DFT results

strained cells' levels (r2SCAN, without spin-orbit coupling) run on Ag₂InGaTe₄ [I4̄, #82], temperature: 900, bands: hse06, carriers: electrons, doping: 19 finished: electron deformation potential = 5.9 eV